Calculated properties

- LiGaSeS (I2_12_12_1), -0.75% (001) biaxial strain: DFT-r2SCAN (remark: doubtful: two programs disagree under PBEsol) shortest S–X distance (X in the first shell) 2.295 Å
- Zn4SSe3 (Cm): DFT-r2SCAN shortest S–X distance (X in the first shell) 2.338 Å, longest S bond length in the first coordination shell 2.371 Å